DFT results

A C atom (bonded to 3 H and O) of intact adsorbed MeOH on hydroxylated α-Al₂O₃(1-102) substrate with 4.1 × 10¹⁴ terminal and 4.1 × 10¹⁴ bridging OH groups per cm² (coverage 0.82 per nm²) was studied in HSE06 ΔSCF on r2SCAN+rVV10 geometries (remark: not checked against measurements), where its C 1s XPS chemical shift from C bound to 3 H and one O in gaseous methanol equals -0.54 eV.

Sc/W co-substituted Pca2₁ HfO₂ (Sc on 12.5% of cation sites, W on 6.25% of cation sites) (stress-free, one quasi-random Hf26Sc4W2O64 cell) was studied in r²SCAN (remark: not checked against measurements), where its theoretical E_g (counting any defect levels) equals 2.69 eV.